DFT results

With GGA-PBE, we obtain for a neutral hydrogen interstitial (Hᵢ) in LaSb₂As₃ in P6̄m2, hexagonal (24-atom cell) a mean density of states in a window of roughly ±0.4 eV centred on EF of 0.358 states/eV per atom.
With GGA-PBE, we obtain for a neutral selenium-site vacancy (V(Se)) (next to 3 W) in WTiSe₄ in P6̄m2, hexagonal (24-atom cell) a mean density of states in a window of roughly ±0.4 eV centred on EF of 0.368 states/eV per atom.
Calculations on a neutral tin-on-silicon antisite (Sn(Si)) (next to 1 Ge and 3 Sn) in Sn₃Ge₃Si₂ in P3m1, trigonal (32-atom cell) with GGA-PBE yield a mean density of states in a window of roughly ±0.4 eV centred on EF of 0.098 states/eV per atom.
Calculations on Ti₂Ru₃RhAl₂ in I4̄m2, tetragonal with GGA-PBE (remark: doubtful) yield a mean density of states in a window of roughly ±0.4 eV centred on EF of 0.424 states/eV per atom.
Calculations on nickel on the gold site (Ni(Au)) (site 2 of 2) in Au₃Ag₃Sn₂ in Amm2, orthorhombic (1 in 12) with GGA-PBE yield a mean density of states in a window of roughly ±0.4 eV centred on EF of 0.325 states/eV per atom.
With GGA-PBEsol, we obtain for Rh₃Co₇ in P3m1, trigonal a mean density of states in a window of roughly ±0.4 eV centred on EF of 1.167 states/eV per atom, a spin polarization near EF of -21.34 % and a largest on-site spin moment of 1.744 μ_B.
With PBE+rVV10L, we obtain for a neutral Se vacancy in TaMoS2Se2 in P-6m2 (24-atom cell) a mean density of states in a window of roughly ±0.4 eV centred on EF of 0.436 states/eV per atom.
With GGA-PBEsol, we obtain for BaSrGe₂O₆ in P4/mmm, tetragonal (remark: doubtful) a mean density of states in a window of roughly ±0.4 eV centred on EF of 0.029 states/eV per atom.